Crystal, Case, Method, Remark, Result
N on O's site in amorphous In-Zn oxide (In:Zn = 1:3), "at an O site originally bonded to Zn at 1.93 Å, Zn at 1.96 Å, In at 2.17 Å, Zn at 2.19 Å, Fermi level at the conduction band minimum, against ½N2 and ½O2", HISS, "a learned potential made the glass; not checked against measurements, and a related check on crystals missed; one site in one model", formation energy of the defect in the +1 charge state 5.54 eV; formation energy of the defect in the -1 charge state 3.73 eV
cyclo-CH2CH2CH2CH2CH2CH2CH2CH_ads at the Ir(111) surface, -, optB88-vdW//rev-vdW-DF2, the same calculation in rev-vdW-DF2 missed its lab check, "formation energy (reference species: CH4(g), H2(g)) 5.04 eV"